barium carbonate (Imm2) by RPA@r2SCAN → enthalpy of formation -2.4 eV/atom [measured: BaCO3 (witherite, Pnma): formation enthalpy -291.3 kcal/mol (single crystal, 298 K)]
Pb3CdTe4 (Pmmm), -2% biaxial strain in the (001) plane by PBEsol → min. optical phonon freq. at Γ (imag. as negative) 16.43 cm^-1